{"compound": "K2BaTa2O7", "space_group": "I4/mmm", "method": "DFT (r2SCAN)", "modulus of rigidity (G) [GPa]": 60, "Young's modulus of elasticity [GPa]": 152}
{"compound": "BiNbO4", "space_group": "Cmc21", "method": "DFT (r2SCAN)", "D_calc [g/cm^3]": 7.28, "energy above the convex hull of competing phases [meV/atom]": 25, "energy of cohesion [eV per atom]": 5.63, "measured": "BiNbO4 (phase not stated): density 7.297 g/cm³ (from XRD lattice parameters)"}